DFT results

compound	space group	system	method	remark	ΔE_f [eV atom⁻¹]
Hf₄Zr₃Sn intermetallic	Pmm2, orthorhombic	-	DFT-PBEsol	-	-0.11
CsAgO	I4/mmm	started as I-4m2	PW91	doubtful: it includes the strain energy of another functional's geometry	-0.85
Ge₂IrPd₇Si₆	Pm, monoclinic	-	DFT-PBE	-	-0.53
ordered TiTe₀.₂₅S₀.₇₅	P6̄m2, hexagonal	-	SevenNet-0 (machine-learned potential)	-	-1.22
ordered Mn₂In₀.₅Al₀.₅B₂	Cmmm, orthorhombic	-	LAK	doubtful: it includes the strain energy of another functional's geometry	-0.11
CdZn2Se3	P3m1	P3m1 order with 33% unlike pairs	DFT (r2SCAN)	-	-0.79
BiK₂Mg₂Sb	P4mm, tetragonal	-	PET-OMat-S (machine-learned potential)	-	-0.52
strontium lead bismuth oxide (SrPbBi₄O₈)	Amm2, orthorhombic	-	DFT-PBE	-	-1.33
cubic LaO₃Sc	-	-	DFT-PBEsol	-	-3.41
Fe₅CoPtCu intermetallic	P4/mmm, tetragonal	-	DFT-PBEsol	-	0.03
copper chromium vanadium oxide (CuCrV₂O₈)	C2/m, monoclinic	-	PBE+U	-	-1.97
TaVN2	P3m1	-	SCAN	doubtful: it includes the strain energy of another functional's geometry	-1.06